Computed values

| Crystal | Space group | Functional | Result |
|---|---|---|---|
| monoclinic LaY₂Ni₄Al₂ | C2/m, no. 12 | r²SCAN | (1/ρ)(dρ/dT) at 300 K 0.36 % per K; volume resistivity at 77 K 8.2 μΩ-cm; resistivity of a 8 nm nanowire along the most favorable of the three axes at 300 K 37 μΩ-cm; electronic mean free path λ at T = 300 K weighted by contribution to the current 4.3 nm; Drude relaxation time at 300 K 11 fs; electronic thermal conductivity LσT at 300 K (Wiedemann–Franz) 15 W/(m·K) |
| CaSb2 | P21/m | r²SCAN | (1/ρ)(dρ/dT) at 300 K 0.34 % per K; volume resistivity at 77 K 37 μΩ-cm; resistivity of a 8 nm nanowire along the most favorable of the three axes at 300 K 180 μΩ-cm; electronic mean free path λ at T = 300 K weighted by contribution to the current 5.1 nm; Drude relaxation time at 300 K 7.5 fs; electronic thermal conductivity LσT at 300 K (Wiedemann–Franz) 4.4 W/(m·K) |
| MnP-type ZrTe | - | PBEsol + SOC | (1/ρ)(dρ/dT) at 300 K 0.36 % per K; volume resistivity at 77 K 12 μΩ-cm; resistivity of a 8 nm nanowire along the most favorable of the three axes at 300 K 82 μΩ-cm; electronic mean free path λ at T = 300 K weighted by contribution to the current 5.4 nm; Drude relaxation time at 300 K 14 fs; electronic thermal conductivity LσT at 300 K (Wiedemann–Franz) 10 W/(m·K) |
| hexagonal Sc₃Si₅ | P-62m, no. 189 | r²SCAN | (1/ρ)(dρ/dT) at 300 K 0.39 % per K; volume resistivity at 77 K 4.4 μΩ-cm; resistivity of a 8 nm nanowire along the most favorable of the three axes at 300 K 64 μΩ-cm; electronic mean free path λ at T = 300 K weighted by contribution to the current 5.6 nm; Drude relaxation time at 300 K 9.8 fs; electronic thermal conductivity LσT at 300 K (Wiedemann–Franz) 18 W/(m·K) |
| tetragonal BaIr₂P₂ | I4/mmm, no. 139 | r²SCAN | (1/ρ)(dρ/dT) at 300 K 0.37 % per K; volume resistivity at 77 K 6.1 μΩ-cm; resistivity of a 8 nm nanowire along the most favorable of the three axes at 300 K 52 μΩ-cm; electronic mean free path λ at T = 300 K weighted by contribution to the current 4.4 nm; Drude relaxation time at 300 K 7.0 fs; electronic thermal conductivity LσT at 300 K (Wiedemann–Franz) 20 W/(m·K) |
| Sc5ZrZn4 | P4/mmm | r²SCAN | (1/ρ)(dρ/dT) at 300 K 0.36 % per K; volume resistivity at 77 K 10 μΩ-cm; resistivity of a 8 nm nanowire along the most favorable of the three axes at 300 K 52 μΩ-cm; electronic mean free path λ at T = 300 K weighted by contribution to the current 2.7 nm; Drude relaxation time at 300 K 7.3 fs; electronic thermal conductivity LσT at 300 K (Wiedemann–Franz) 13 W/(m·K) |
| hexagonal SrPd₅ | P6/mmm, no. 191 | r²SCAN | (1/ρ)(dρ/dT) at 300 K 0.35 % per K; volume resistivity at 77 K 4.1 μΩ-cm; resistivity of a 8 nm nanowire along the most favorable of the three axes at 300 K 23 μΩ-cm; electronic mean free path λ at T = 300 K weighted by contribution to the current 6.3 nm; Drude relaxation time at 300 K 11 fs; electronic thermal conductivity LσT at 300 K (Wiedemann–Franz) 36 W/(m·K) |
| tetragonal Zr₂Cu | I4/mmm, no. 139 | r²SCAN | (1/ρ)(dρ/dT) at 300 K 0.35 % per K; volume resistivity at 77 K 6.8 μΩ-cm; resistivity of a 8 nm nanowire along the most favorable of the three axes at 300 K 49 μΩ-cm; electronic mean free path λ at T = 300 K weighted by contribution to the current 5.7 nm; Drude relaxation time at 300 K 9.7 fs; electronic thermal conductivity LσT at 300 K (Wiedemann–Franz) 21 W/(m·K) |
| β-WB | - | PBEsol + SOC | (1/ρ)(dρ/dT) at 300 K 0.40 % per K; volume resistivity at 77 K 1.9 μΩ-cm; resistivity of a 8 nm nanowire along the most favorable of the three axes at 300 K 20 μΩ-cm; electronic mean free path λ at T = 300 K weighted by contribution to the current 5.6 nm; Drude relaxation time at 300 K 6.6 fs; electronic thermal conductivity LσT at 300 K (Wiedemann–Franz) 51 W/(m·K) |
| BaLaRh4 | F-43m | r²SCAN | (1/ρ)(dρ/dT) at 300 K 0.35 % per K; volume resistivity at 77 K 7.2 μΩ-cm; resistivity of a 8 nm nanowire along the most favorable of the three axes at 300 K 56 μΩ-cm; electronic mean free path λ at T = 300 K weighted by contribution to the current 4.3 nm; Drude relaxation time at 300 K 7.9 fs; electronic thermal conductivity LσT at 300 K (Wiedemann–Franz) 20 W/(m·K) |
| tetragonal TiPt₈ | I4/mmm, no. 139 | PBEsol + SOC | (1/ρ)(dρ/dT) at 300 K 0.35 % per K; volume resistivity at 77 K 3.1 μΩ-cm; resistivity of a 8 nm nanowire along the most favorable of the three axes at 300 K 24 μΩ-cm; electronic mean free path λ at T = 300 K weighted by contribution to the current 6.0 nm; Drude relaxation time at 300 K 13 fs; electronic thermal conductivity LσT at 300 K (Wiedemann–Franz) 43 W/(m·K) |
| LaScNi2Si2 | P-3m1 | r²SCAN | (1/ρ)(dρ/dT) at 300 K 0.36 % per K; volume resistivity at 77 K 5.1 μΩ-cm; resistivity of a 8 nm nanowire along the most favorable of the three axes at 300 K 45 μΩ-cm; electronic mean free path λ at T = 300 K weighted by contribution to the current 6.0 nm; Drude relaxation time at 300 K 10 fs; electronic thermal conductivity LσT at 300 K (Wiedemann–Franz) 23 W/(m·K) |
| orthorhombic Ni₈Ge₂B₃ | Pmmn, no. 59 | PBEsol | (1/ρ)(dρ/dT) at 300 K 0.39 % per K; volume resistivity at 77 K 2.9 μΩ-cm; resistivity of a 8 nm nanowire along the most favorable of the three axes at 300 K 42 μΩ-cm; electronic mean free path λ at T = 300 K weighted by contribution to the current 12 nm; Drude relaxation time at 300 K 28 fs; electronic thermal conductivity LσT at 300 K (Wiedemann–Franz) 33 W/(m·K) |
| AlTi3N4 | Pm-3m | r²SCAN | (1/ρ)(dρ/dT) at 300 K 0.42 % per K; volume resistivity at 77 K 2.1 μΩ-cm; resistivity of a 8 nm nanowire along the most favorable of the three axes at 300 K 29 μΩ-cm; electronic mean free path λ at T = 300 K weighted by contribution to the current 3.7 nm; Drude relaxation time at 300 K 4.8 fs; electronic thermal conductivity LσT at 300 K (Wiedemann–Franz) 33 W/(m·K) |
| 1T-SiTe2 | P-3m1 | PBEsol + SOC | (1/ρ)(dρ/dT) at 300 K 0.35 % per K; volume resistivity at 77 K 13 μΩ-cm; resistivity of a 8 nm nanowire along the most favorable of the three axes at 300 K 65 μΩ-cm; electronic mean free path λ at T = 300 K weighted by contribution to the current 3.7 nm; Drude relaxation time at 300 K 5.3 fs; electronic thermal conductivity LσT at 300 K (Wiedemann–Franz) 11 W/(m·K) |
| D03 TaW₃ | - | PBEsol + SOC | (1/ρ)(dρ/dT) at 300 K 0.37 % per K; volume resistivity at 77 K 0.65 μΩ-cm; resistivity of a 8 nm nanowire along the most favorable of the three axes at 300 K 20 μΩ-cm; electronic mean free path λ at T = 300 K weighted by contribution to the current 23 nm; Drude relaxation time at 300 K 22 fs; electronic thermal conductivity LσT at 300 K (Wiedemann–Franz) 150 W/(m·K) |
| orthorhombic YAlC | Cmcm, no. 63 | r²SCAN | (1/ρ)(dρ/dT) at 300 K 0.46 % per K; volume resistivity at 77 K 1.9 μΩ-cm; resistivity of a 8 nm nanowire along the most favorable of the three axes at 300 K 41 μΩ-cm; electronic mean free path λ at T = 300 K weighted by contribution to the current 20 nm; Drude relaxation time at 300 K 29 fs; electronic thermal conductivity LσT at 300 K (Wiedemann–Franz) 33 W/(m·K) |
| hexagonal Hf₂S | P6₃/mmc, no. 194 | PBEsol + SOC | (1/ρ)(dρ/dT) at 300 K 0.36 % per K; volume resistivity at 77 K 7.5 μΩ-cm; resistivity of a 8 nm nanowire along the most favorable of the three axes at 300 K 61 μΩ-cm; electronic mean free path λ at T = 300 K weighted by contribution to the current 5.3 nm; Drude relaxation time at 300 K 12 fs; electronic thermal conductivity LσT at 300 K (Wiedemann–Franz) 16 W/(m·K) |
| orthorhombic Pr₂Ni₂Sn | Immm, no. 71 | r²SCAN | (1/ρ)(dρ/dT) at 300 K 0.34 % per K; volume resistivity at 77 K 12 μΩ-cm; resistivity of a 8 nm nanowire along the most favorable of the three axes at 300 K 62 μΩ-cm; electronic mean free path λ at T = 300 K weighted by contribution to the current 3.9 nm; Drude relaxation time at 300 K 8.4 fs; electronic thermal conductivity LσT at 300 K (Wiedemann–Franz) 13 W/(m·K) |
| orthorhombic IrGe | Pnma, no. 62 | PBEsol + SOC | (1/ρ)(dρ/dT) at 300 K 0.35 % per K; volume resistivity at 77 K 9.1 μΩ-cm; resistivity of a 8 nm nanowire along the most favorable of the three axes at 300 K 30 μΩ-cm; electronic mean free path λ at T = 300 K weighted by contribution to the current 2.8 nm; Drude relaxation time at 300 K 5.5 fs; electronic thermal conductivity LσT at 300 K (Wiedemann–Franz) 17 W/(m·K) |
| Ca6Sn2ON | Fm-3m | r²SCAN | (1/ρ)(dρ/dT) at 300 K 0.37 % per K; volume resistivity at 77 K 5.7 μΩ-cm; resistivity of a 8 nm nanowire along the most favorable of the three axes at 300 K 59 μΩ-cm; electronic mean free path λ at T = 300 K weighted by contribution to the current 9.0 nm; Drude relaxation time at 300 K 16 fs; electronic thermal conductivity LσT at 300 K (Wiedemann–Franz) 20 W/(m·K) |
| hexagonal YbCdPb | P-62m, no. 189 | r²SCAN | (1/ρ)(dρ/dT) at 300 K 0.34 % per K; volume resistivity at 77 K 17 μΩ-cm; electronic mean free path λ at T = 300 K weighted by contribution to the current 10 nm; Drude relaxation time at 300 K 22 fs; electronic thermal conductivity LσT at 300 K (Wiedemann–Franz) 10 W/(m·K); Drude plasma frequency 1.7 eV |
| tetragonal TiSb₂ | I4/mcm, no. 140 | r²SCAN | (1/ρ)(dρ/dT) at 300 K 0.36 % per K; volume resistivity at 77 K 8.2 μΩ-cm; resistivity of a 8 nm nanowire along the most favorable of the three axes at 300 K 100 μΩ-cm; electronic mean free path λ at T = 300 K weighted by contribution to the current 16 nm; Drude relaxation time at 300 K 38 fs; electronic thermal conductivity LσT at 300 K (Wiedemann–Franz) 14 W/(m·K) |
| BaPtP | P213 | PBEsol + SOC | (1/ρ)(dρ/dT) at 300 K 0.37 % per K; volume resistivity at 77 K 25 μΩ-cm; resistivity of a 8 nm nanowire along the most favorable of the three axes at 300 K 220 μΩ-cm; electronic mean free path λ at T = 300 K weighted by contribution to the current 3.8 nm; Drude relaxation time at 300 K 13 fs; electronic thermal conductivity LσT at 300 K (Wiedemann–Franz) 4.6 W/(m·K) |